a single In adatom at a close-packed step of Rh(100) by r2SCAN+rVV10 (remark: the program warned about an electronic state; the slab's magnetism may be an artefact) -> step-foot site energy referenced to the terrace -0.446 eV
gaseous BH3, name: borane by binary-encounter-Bethe (BEB) theory on G0W0 levels//ωB97X-D3(BJ) (remark: not checked against measurements) -> electron-impact TICS at 200 eV 2.32 Å², electron-impact TICS at 500 eV 1.32 Å², electron-impact TICS at 1000 eV 0.789 Å²
diamond cubic Si in Fd-3m, substitutional Ga adjacent to an interstitial Cr atom (Ga$_{Si}$–Cr$_{i}$), charge 0, spin 5/2, about C3v symmetry, nucleus: Si with 4 Si at 2.36 Å, 4.53 Å from the atom with the most spin, mean of 3 alike by PBEsol on HSE06 geometries (remark: the isotropic part lacks core polarization) -> Si-29 contact hyperfine constant -4.35 MHz, anisotropic ²⁹Si hyperfine constant b (A∥ = a + 2b) -0.13 MHz
tetragonal SrTiO$_{3}$ in I4/mcm, Cd substituting for Ti (Cd$_{Ti}$), charge -1, spin 1/2, about C1 symmetry, nucleus: Cd with 6 O at 2.14 to 2.22 Å, part of the defect, 4.38 Å from the atom with the most spin by r2SCAN on HSE06 geometries (remark: this charge is never the stable one; some of the distortion may be the host's own; the isotropic part lacks core polarization) -> isotropic hyperfine parameter a(¹¹¹Cd) 75.1 MHz, ¹¹¹Cd dipolar hyperfine constant A$_{dip}$ (A∥ = A$_{iso}$ + 2A_dip) -21.2 MHz
amorphous AlOF, ligand transfer F* + SiHCl(CH3)2 → H* + SiFCl(CH3)2, which hands H to a top Al atom (originally bonded to 4 F and 2 O), 1.39 nm² cell by transition-state theory on rev-vdW-DF2//r2SCAN+rVV10 (remark: r2SCAN+rVV10 missed its lab check on barriers; a lower path may exist; one site of one small amorphous model; the barrier may be largely the molecule's release from another site; the starting site has a lower form) -> log10 of the reaction rate per free site (s⁻¹) from the gas at 1 Torr and 150 °C -12.8, log10 of the reaction rate per free site (s⁻¹) from the gas at 1 Torr and 250 °C -10.4, log10 of the reaction rate per free site (s⁻¹) from the gas at 1 Torr and 350 °C -8.8, log10 of the kinetic constant in s⁻¹ for the adsorbed molecule passing over the barrier at 150 °C -8.8, log10 of the kinetic constant in s⁻¹ for the adsorbed molecule passing over the barrier at 250 °C -4.9, log10 of the kinetic constant in s⁻¹ for the adsorbed molecule passing over the barrier at 350 °C -2.3
bulk GaN (P63mc) in which zirconium occupies 6.25% of the gallium positions (impurity density 2.7×10²¹ cm⁻³), neutral dopants on a regular lattice, r2SCAN cell of the dopant-free crystal, SOC off by TASK on r2SCAN geometries (remark: not checked against measurements; dopant states pin the Fermi level, so the carrier count is an estimate) -> centroid of the lowest minority-spin Zr d-derived conduction-band level above the VBM 5.09 eV, bottom edge of the lowest Zr d level (minority spin) in the CB relative to the VBM 4.93 eV, top of the lowest minority-spin Zr d level in the conduction band above the valence band edge 5.15 eV, filling of the lowest minority-spin Zr d level in the conduction band 0.0 %, PDOS weight on Zr of the lowest minority-spin Zr-d conduction-band level 66 %
freestanding (111)-oriented ZrO$_{2}$ thin film 6 cation layers thick, cut from the ferroelectric orthorhombic Pca2_1 phase, polar axis c, with 1 × (OH⁻ added on the positive face and H⁺ added on the negative face), doped with 1 La for Zr and 1 interstitial H per 46 Å² cell, dopants in the outermost cation layer at the polarization's positive face by LDA on r2SCAN+rVV10 geometries (remark: not checked against measurements; sensitive to the arrangement of H) -> change in vacuum-level discontinuity on dopant incorporation (surface with positive polarization charge minus surface with negative polarization charge) -0.64 eV
amorphous InGaO_x (In/Ga = 1/2), Ga atom (bonded to 5 O at 1.87 to 2.12 Å) (the lower in coupling of 2 such), no defects, quench #3 by HSE06 on r2SCAN geometries (remark: such values missed their lab check; a learned potential made the glass) -> quadrupole interaction constant C_Q of the ⁷¹Ga nucleus -14.9 MHz
OH⁻-mediated In–O bond scission in the In$_{2}$O$_{3}$ model cluster InCl$_{2}$(H$_{2}$O)-OIn(OH)$_{2}$(H$_{2}$O) in water, 3 extra explicit H2O, [etchant] = 1 M, hydrolysis pathway by r2SCAN-D4/SMD//B3LYP-D4 (remark: this method missed its lab check; includes the metal's uptake of water; the metal may hold too few waters; forms with a further bridge, which can be much lower, were left out) -> ΔG$_{RC}$ relative to isolated reactants (T = 25 °C) -87.1 kJ mol⁻¹, relative Gibbs free energy of the In–O cleavage TS at 25 °C (separated reactants = 0) -60.0 kJ mol⁻¹, product-complex free energy at 25 °C, referenced to the free reactants -65.7 kJ mol⁻¹
aqueous equilibrium [As(C$_{2}$O$_{4}$)(OH)$_{4}$]⁻ ⇌ [AsO$_{2}$(C$_{2}$O$_{4}$)(OH)]²⁻ + H$_{2}$O + H⁺, ligand, in any protonation state: oxalate by PBE0-D3(BJ)/SMD//B3LYP-D4 with 12 explicit outer waters (remark: the same calculation in ωB97M-V/SMD missed its lab check; the method's mean absolute error on like measurements is 2.2 log units) -> pKa value at 25 °C 3.6
clean (110) surface of RuAl, C atom (bonded to H, 2 C and Ru; one of 4 alike) of intact adsorbed (benzene)(1,3-cyclohexadiene)ruthenium, θ = 1.00 nm⁻² by PBEsol ΔSCF on r2SCAN+rVV10 geometries (remark: not checked against measurements; partly dissociated, with a bond stretched by over 18%; at best metastable, as a reacted form is lower) -> core-level C 1s binding-energy shift (relative to C bonded to H, 2 C and Ru in gaseous Ru(C6H6)(chd), a weighted mean over 8 such atoms, after adding the adsorbate-free surface's work function) -1.01 eV
amorphous In-Ga-Zn-O (In:Ga:Zn = 2:1:3), Zn atom (bonded to 4 O; 2.57 Å from the defect) at an O vacancy holding two H (charge +2; as one H on metal and a hydroxyl; the missing O was bonded to 2 In and 2 Zn; nearest metals In at 2.1 Å, In at 2.2 Å, Zn at 2.6 Å, Zn at 3.1 Å and Zn at 3.2 Å) by HSE06 on r2SCAN geometries (remark: such values missed their lab check; a learned potential made the glass) -> ⁶⁷Zn NQCC (C_Q) -23.5 MHz
gas-phase dissociative electron attachment e⁻ + Mg(EtCp)F → MgF + EtCp⁻ by r2SCAN-D4//ωB97X-D3(BJ) (remark: not checked against measurements) -> E$_{th}$ (thermochemical, 0 K) 1.70 eV
ferroelectric Pca2_1 Hf$_{0.5}$Zr$_{0.5}$O$_{2}$(001) film sandwiched between W(110) electrodes under short-circuit conditions, film: ordered alloy of 8 cation planes, electrodes: bcc W strained to the film, interfaces: abrupt, single domain, P reference: cubic fluorite, added O at top interface: 1/2 per outermost cation, P direction: away from top interface by TASK on r2SCAN+rVV10 geometries (remark: not checked against measurements) -> E$_{z}$ in the film (+z along the out-of-plane polarization) 2.2 MV/cm
gas-phase reaction Ir(Me-amd)(CO)$_{2}$ + H$_{2}$O → IrH(Me-amd)(OH)(CO)$_{2}$, Me-amd: N,N'-dimethylacetamidinate by transition-state theory with Eckart tunneling on r2SCAN-D4//ωB97X-D3(BJ) (remark: the same calculation in ωB97M-V missed its lab check on rates; may be far slower at low pressure) -> base-10 logarithm of the limiting high-pressure rate constant k$_{∞}$ in cm³ molecule⁻¹ s⁻¹ at 100 °C -31.5, base-10 logarithm of the limiting high-pressure rate constant k$_{∞}$ in cm³ molecule⁻¹ s⁻¹ at 200 °C -27.8, base-10 logarithm of the limiting high-pressure rate constant k$_{∞}$ in cm³ molecule⁻¹ s⁻¹ at 300 °C -25.3, base-10 logarithm of the limiting high-pressure rate constant k$_{∞}$ in cm³ molecule⁻¹ s⁻¹ at 400 °C -23.5
IrSi in Pnma, Au migration by the interstitial mechanism, axes b < a < c by optB86b-vdW on r2SCAN geometries (remark: not checked against measurements) -> migration energy along [010] 1.43 eV, activation energy for migration in three dimensions 2.30 eV, highest saddle-point energy along the Au diffusion path relative to bulk Au 3.94 eV, E$_{int}$ − E$_{min}$, with E$_{int}$ for the true interstitial and E$_{min}$ for the lowest-energy form, on a host site 1.14 eV, interstitial migration energy E$_{m}$ along a path that never takes a substitutional site 2.10 eV
C on O's site with added H near the interface of amorphous Al2O3 on amorphous InGa3Zn2O8, 1.0 Å into the amorphous InGa3Zn2O8 from interface 1 by TASK (remark: one site in one model; a metastable level in HSE06; the glass itself may hold the carrier; the passivant doesn't stay bonded at the defect; includes a wider rearrangement of the stack; an unsure charge correction; its depth differs with its charge; the same calculation in HSE06 missed its lab check) -> E$_{t}$ − E$_{v}$ (+6/+5), a-InGa$_{3}$Zn$_{2}$O$_{8}$ 0.39 eV
HfC in Fm-3m, Co migration by the vacancy mechanism, on Hf's site, paired with a vacancy of Hf by RPBE on r2SCAN geometries (remark: not checked against measurements; a lower path may be missing; activation energies built on it missed their lab check) -> activation energy for migration in three dimensions 3.95 eV, maximum saddle-point energy of the dopant-moving jumps, with the lowest dopant–vacancy pair as zero 3.02 eV
alpha-quartz SiO$_{2}$, C substituting for O adjacent to the O vacancy (C$_{O}$–V$_{O}$), spin state with total moment 0 μB for defect charge +2 and 1 μB for defect charge +1 by DD-r2SCAN (remark: an unsure charge correction; such values missed their lab check) -> emission bandwidth at 0 K for electron capture by a center of charge +2 0.69 eV, emission linewidth at 0 K for hole capture by the +1 charge state 0.63 eV
heavily copper-doped ZnSe (F-43m, 1.4×10²¹ dopant atoms/cm³ on 6.25% of the zinc sites), neutral dopants on a regular lattice, r2SCAN cell of the dopant-free crystal, SOC off by HSE06 on r2SCAN geometries (remark: this method missed its lab check) -> calculated Δ(E$_{C}$ − E$_{V}$) of the pristine host with the same density p of jellium-compensated holes 0.000 eV, upward shift of the absorption onset energy (pristine host, same hole density, uniform neutralising background) 0.448 eV, conductivity effective mass of the undoped host with an equal hole concentration in jellium 0.691 m_e, unscreened plasmon energy of the undoped host at matched hole density in a homogeneous neutralizing background 1.66 eV
amorphous Al$_{2}$O$_{3}$ bearing 7.2 OH groups per square nanometer, C atom (bonded to 2 H, N and C) of intact adsorbed (3-aminopropyl)triethoxysilane, θ = 0.45 nm⁻² by r2SCAN ΔSCF on r2SCAN+rVV10 geometries (remark: its lab check passed, but had no case like this; one small patch, and a learned potential made the glass; the surface is metastable, as it has a lower form) -> binding energy E$_{b}$ of the carbon 1s level with respect to the vacuum level of the surface without adsorbates (calibrated to one measured line) 291.24 eV
the gas-phase ligand exchange Ti(CH3)Cl3 + SiCl4 → TiCl4 + SiCl3CH3 by ωB97M-V//ωB97X-D3(BJ) -> Eckart tunneling coefficient of the highest-lying transition state at 100 °C 1, Eckart tunneling coefficient of the highest-lying transition state at 200 °C 1, Eckart tunneling coefficient of the highest-lying transition state at 300 °C 1, Eckart tunneling coefficient of the highest-lying transition state at 400 °C 1
the aqueous cleavage of the B-O bond of B(OH)2-OSi(OH)3 (a cluster model of borosilicate glass) by H3PO4, 6 further explicit waters, etchant at 1 mol/L, associative path by ωB97M-V/SMD//B3LYP-D4 (remark: this method missed its lab check) -> Gibbs free energy of activation ΔG‡ at 25 °C for the greatest climb from the reactants or any previously reached minimum 54.2 kJ mol⁻¹, log10 of the Eyring rate constant per bond (s⁻¹) at 25 °C and 1 M etchant 3.3, log10 k$_{Eyring}$ (second order, per bond, k in L mol⁻¹ s⁻¹, dilute limit, 25 °C) 3.3
wurtzite ZnO in P63mc, Ga on Zn's site next to N on O's site, charge +1, spin 1/2, about Cs symmetry, nucleus: Zn with 3 O at 1.96 to 1.99 Å and 1 N at 2.00 Å, 2.0 Å from the atom with the most spin, mean of 2 alike by HSE (remark: the isotropic part lacks core polarization) -> ⁶⁷Zn isotropic hyperfine interaction A$_{iso}$ -15.8 MHz, ⁶⁷Zn dipolar hyperfine coupling T (A∥ = a$_{iso}$ + 2T) 2.82 MHz
GaAl3P4 in P-43m, interstitial Ni, an ordered alloy by r2SCAN with HSE06 band edges (remark: a lower state may be missing; a charge may not be stable) -> max. stable charge state q 2 e
gaseous Hf(CF3)(NMe2)2, name: bis(dimethylamido)(trifluoromethyl)hafnium by ωB97M-V//ωB97X-D3(BJ) (remark: not checked against measurements) -> EA_adiab 0.50 eV
GaAs (F-43m) with Tl on 3.12% of the Ga sites (6.9×10²⁰ cm⁻³), periodic array of neutral dopants, at the undoped r2SCAN lattice, no spin-orbit coupling by HSE06 on r2SCAN geometries (remark: not checked against measurements) -> conduction valley offset ΔE$_{L}$ from the band edge (undoped host) 0.411 eV, doping-induced change in the conduction valley offset E$_{L}$ − E$_{c}$ 0.000 eV
bare Ir(111), band of the rock of CH3 bonded to Ga (mixed with the rock of CH3 bonded to Ir; the highest in wavenumber of 3 such; one mode per cell) at the reacting site after the step GaMe3 → GaMe2* + Me*, 1.0 nm² cell by rev-vdW-DF2 (remark: not checked against measurements; the product may have lower forms) -> infrared intensity I$_{⊥}$ (per cell, field perpendicular to the surface plane) 22 km/mol
an adlayer of SiCl on Si/Ti-terminated Ti5Si3(0001), 1.44 nm² cell by rev-vdW-DF2 (remark: not checked against measurements; at best metastable in rev-vdW-DF2; lies above a mixture of thinner and denser layers in rev-vdW-DF2; the program warned about an electronic state) -> coverage-dependent average formation energy per adsorbate, θ = 6.3 nm⁻², relative to SiH$_{4}$, HCl and H$_{2}$ in the gas phase -1.49 eV
polar orthorhombic (Pca21) HfO2 with La on 6.25% of the cation sites and V on 6.25% of the cation sites, stress-free, one quasi-random Hf28La2V2O64 cell, uniform polarization reversal with the polar and spacer layers swapping roles by r2SCAN+rVV10 (remark: this method missed its lab check; another path to the same state is lower; real films switch at far lower fields) -> intrinsic coercive field for forward switching, from the steepest slope of the energy path 8.8 MV/cm, intrinsic switching field from the maximum slope of the energy path, backward 9.2 MV/cm
adsorbed Pt monomer on Ni(111) stretched biaxially by 1.5% by transition-state theory on r2SCAN+rVV10 with RPBE's prefactor (remark: not checked against measurements; the adatom is metastable, as it's lower once it enters or rearranges the surface; only a scale, as the barrier is under 3 kT) -> single-path hopping rate in the most favourable direction at 250 °C 1e+11 s⁻¹, single-path hopping rate in the most favourable direction at 400 °C 1.8e+11 s⁻¹
first transition state (TS1) along the pathway by which HF breaks the Ge–O bond of Ge(OH)$_{3}$-OGe(OH)$_{3}$ (a cluster representing GeO$_{2}$) in water, 6 further explicit waters, etchant at 1 mol/L, associative path; at this point: Ge-F forms by ωB97M-V/SMD//B3LYP-D4 -> Ge(central)–O(leaving) Wiberg index 0.74, intrinsic atomic orbital (IAO) charge on the Ge center 1.76 e, q$_{IAO}$(leaving O) -0.94 e, Wiberg bond index of the forming Ge–F bond 0.12